First-principles data

| Crystal | Symmetry | System | Theory | Remark | net magnetic moment μ [μB per atom] |
|---|---|---|---|---|---|
| Cr | - | (001) film, about 10 Å thick, with Mn for the outermost Cr | GGA-PBE | doubtful | 0.77 |
| CoFe | Imma | (001) surface, 15.9 Å film | r²SCAN | - | 2.32 |
| Mn3Ge (111) surface | Pm-3m | 6.2 Å film | GGA-PBE | - | 1.42 |
| PrZn3Si2 | P6/mmm | - | r²SCAN+D4 | - | 0.45 |